Q: What does PBEsol give for a Pb atom occupying an In lattice site (next to 1 P and 3 Sb) in ordered InP0.5Sb0.5 (R3m) (on 1 of 14 sublattice sites)?
A: The substitution energy is 1.08 eV.

Q: What does r2SCAN+D4 give for a Zn atom occupying a Li lattice site in LiAuS (Fddd) (on 1 of 8 sublattice sites)?
A: The substitution energy is 3.00 eV.

Task: estimate the LDA result for a Se atom occupying a Bi lattice site (next to 2 Li and 9 Na) in ordered Na1.5Li1.5Bi (P-6m2) (on 1 of 6 sublattice sites) (remark: doubtful: it includes the strain energy of another functional's geometry).
Answer: substitution energy -1.07 eV

Task: estimate the PET-MAD-S 1.6 (machine-learned potential) result for a Sn atom occupying a Ga lattice site in ordered In0.25Ga0.75Sb (P-43m) (on 1 of 12 sublattice sites).
Answer: substitution energy 0.58 eV